At the DFT-PBEsol level, the (100) intermetallic CrRh₂Co surface (I4/mmm) (7.4 Å film) (remark: doubtful) shows a density of states within about 0.2 eV of the Fermi energy of 1.601 states/eV per atom, a spin polarization P close to the Fermi level of 4.99 % and a largest local spin magnetic moment μ_spin of 2.149 μ_B.

At the DFT-HSE06 level, the (110) intermetallic Mg₂NiAg surface (P4/mmm) (19.5 Å film) shows a density of states within about 0.2 eV of the Fermi energy of 0.339 states/eV per atom.

According to DFT-PBEsol, the (100) face of hafnium tantalum silicide Hf₂Ta₃Si₄ (P2₁/c) (12.8 Å film) (remark: doubtful: the average over energy may be far from the value at the Fermi level itself, and can even change the other way) has a density of states within about 0.2 eV of the Fermi energy of 0.397 states/eV per atom.

At the DFT-HSE06 level, the (010) surface of CrIr5 (Cmmm) (11.4 Å film) shows a density of states within about 0.2 eV of the Fermi energy of 0.636 states/eV per atom, a spin polarization P close to the Fermi level of 22.20 % and a largest local spin magnetic moment μ_spin of 2.755 μ_B.